Calculations on amorphous Ge₂₁Te₁₉.₈Se₅₉.₂ (at.%) with r2SCAN+D3 (remark: a learned potential made the glass) yield a formation energy of -0.0892 eV/atom.

With r2SCAN+D3, we obtain for amorphous As40Ga10Se45Te5 (remark: a learned potential made the glass) a formation energy of -0.123 eV/atom.

With r2SCAN, we obtain for amorphous Si oxynitride with 56% N (remark: a learned potential made the glass) a static dielectric constant of 6.70.

Calculations on amorphous (ZrO₂)₀.₇₅(Nb₂O₅)₀.₂₅ with r2SCAN with HSE06's shift (remark: a learned potential made the glass) yield a calculated Tauc gap of 4.43 eV and a refractive index at 633 nm of 2.211.

With r2SCAN, we obtain for amorphous Ge₃₃Te₆₇ (at.%) (remark: a learned potential made the glass) a static dielectric constant of 27.5.

Calculations on amorphous Ge₄₀Si₂₀Te₁₃Se₂₇ (at.%) with r2SCAN+rVV10 (remark: a learned potential made the glass) yield a density of 4.485 g/cm³, a Young's modulus of 40.9 GPa, a mean coordination of 3.20, a mean bond length of 2.462 Å and a formation energy of -0.0363 eV/atom.

Calculations on amorphous Zr83Nb17 oxide with r2SCAN (remark: a learned potential made the glass) yield a static dielectric constant of 24.2.

Calculations on amorphous Ge₁₅Te₇₈Se₇ (at.%) with r2SCAN+rVV10 (remark: a learned potential made the glass) yield a density of 5.459 g/cm³, a Young's modulus of 19.5 GPa, a mean coordination of 2.43, a mean bond length of 2.706 Å and a formation energy of 0.0617 eV/atom.

Calculations on a-Si24.4B13.2O49.9N12.5 with r2SCAN with HSE06's shift (remark: a learned potential made the glass) yield a calculated Tauc gap of 5.68 eV and a refractive index at 633 nm of 1.568.

Calculations on amorphous In11Sn7Se52Te30 with r2SCAN+rVV10 (remark: a learned potential made the glass) yield a density of 5.311 g/cm³, a Young's modulus of 22.8 GPa, a mean coordination of 2.74, a mean bond length of 2.660 Å and a formation energy of -0.167 eV/atom.

Calculations on amorphous (SiO₂)₀.₇₆₅(K₂O)₀.₁₇₉(B₂O₃)₀.₀₅₆ with r2SCAN with HSE06's shift (remark: a learned potential made the glass) yield a calculated Tauc gap of 6.45 eV and a refractive index at 633 nm of 1.476.

With r2SCAN, we obtain for amorphous Si54Al24Y22 oxynitride with 5% N (remark: a learned potential made the glass) a static dielectric constant of 7.65.